First-principles data

We ran B3LYP-D4/C-PCM with 12 explicit outer waters on [Ti(SO4)(H2O)5]²⁺(aq) (pentagonal bipyramidal, singlet, ligand bound by 2 sulfuryl O; ligand, in any protonation state: sulfate) (remark: a species may have a lower form) and found that its mean bond length from Ti to the ligand's sulfuryl O is 2.042 Å, its average Ti–Ow bond distance is 2.035 Å, its hydrogen-bond number NHB (donor: solute, acceptor: outer waters) is 8 and its hydrogen-bond number NHB (donor: outer waters, acceptor: solute) is 4.